Simulation summary

Formula  Symmetry  Case  Theory  Remark  Result
4H-SiC  P63mc  Cl on C's site next to vanadium (V, which isn't a vacancy) on Si's site, 4H polytype, charge -1, spin 3/2, on the hexagonal site of C and the hexagonal site of Si, about Cs symmetry, nucleus: V with 3 C at 1.99 to 2.00 Å and 1 Cl at 2.34 Å, part of the defect and with the most spin  DD-PBE0 on HSE06 geometries  not checked against measurements  C_Q(⁵¹V) 0.80 MHz
originally adsorbate-free Si(100) with buckled dimer rows in p(2×2) order, with 1.7 I nm⁻² added by adsorption  -  reaction HI(g) → I(surface) + 1/2 H2(g), 1.18 nm² surface cell  HSE06//r²SCAN+rVV10  r2SCAN+rVV10 missed its lab check on metals  avg. reaction energy, zero to current coverage -1.76 eV
amorphous multicomponent oxide with In, Ga and Zn cations in a mole ratio of 2:1:1  -  O atom (bonded to 2 In and 2 Zn; 3.28 Å from the defect) at an O vacancy (charge +2; the missing O was bonded to 3 In and 1 Zn; nearest metals In at 2.2 Å, In at 2.4 Å, In at 2.4 Å, Zn at 2.9 Å and Ga at 3.5 Å)  LAK on r²SCAN geometries  such values missed their lab check; a learned potential made the glass; includes a lasting rearrangement of the glass; the sign means little, as η is near 1  ¹⁷O quadrupole coupling C_Q (eQV_zz/h) 1.74 MHz
bare monoclinic HfO2(001)  -  C atom (bonded to H and 2 O, and to O of the surface) of intact adsorbed HCOOH, coverage 0.95 per nm²  HSE06 ΔSCF on r²SCAN+rVV10 geometries  not checked against measurements; the surface is metastable, as it has a lower form; at best metastable, as a reacted form is lower; a bond of the surface opens  C 1s CLS (ref. C bonded to H and 2 O in HCOOH gas) -0.56 eV
zircon-type hafnium(IV) silicate  -  fluorine–yttrium complex (F_O–Y_Hf), charge +1, spin 1/2, about Cs symmetry, nucleus: Si with 4 O at 1.60 to 1.69 Å, 1.69 Å from the atom with the most spin  r²SCAN on HSE06 geometries  the isotropic part lacks core polarization  isotropic hyperfine constant a(²⁹Si) 22.4 MHz; axial component b of the ²⁹Si hyperfine tensor (A∥ = a + 2b) 0.58 MHz
hafnium zirconate  Pc  tungsten–hydrogen complex (W_Hf–H_i), polar orthorhombic phase, Hf and Zr in alternate (001) planes, charge -2, C1 symmetry, local vibrational mode: the highest of 3, mainly a stretch of W-H  RPBE at r²SCAN's lattice  -  harmonic wavenumber 1961 cm⁻¹
amorphous In-Ga-Zn oxide (In:Ga:Zn = 1:3:6)  -  Ga atom (bonded to 4 O at 1.83 to 1.93 Å), defect-free, quenched sample 7  HSE06 on r²SCAN geometries  such values missed their lab check; a learned potential made the glass  ⁷¹Ga quadrupolar coupling constant C_Q 17.7 MHz
TiTaN2  I41/amd  H trapped at a vacancy of Ti, H next to 1 N, host N displaced off the lattice sites  r²SCAN+rVV10 on rescaled r²SCAN geometries  not checked against measurements; the real crystal is probably full of vacancies, unlike this ideal one  interstitial H–vacancy binding energy without zero-point correction (positive = attractive) 1.15 eV; trapping energy of interstitial hydrogen at the vacancy (positive if trapping is favourable, including r2SCAN zero-point energy) 1.09 eV